Calculated properties

TASK run on O vacancy near the a-Al2O3/SnO(001) interface, 6.1 Å into the amorphous Al2O3 from interface 2, at a site bonded to 3 Al (remark: one site in one model; not converged with the cell's size; a lower structure may be missing; the same calculation in HSE06 missed its lab check) finished: ε(+2/0) − E_VBM, SnO = 0.36 eV